Simulation summary

MgCdZn₂O₄ in Amm2; DFT-r2SCAN; calculated max. energy gap near E_F 1.149 eV; calculated HOMO-LUMO gap 1.149 eV
MgCd₂HgS₄ in Pm; DD-r2SCANH; calculated max. energy gap near E_F 2.629 eV; calculated HOMO-LUMO gap 2.629 eV
Ga₇PAs₆ in Cm; DFT-r2SCAN; calculated max. energy gap near E_F 1.126 eV; calculated HOMO-LUMO gap 1.126 eV
TlTaF₆ in Fm-3m, vanadium dopant on a tantalum site, 1 of 4 replaced; DFT-PBEsol; calculated max. energy gap near E_F 2.566 eV; calculated HOMO-LUMO gap 2.396 eV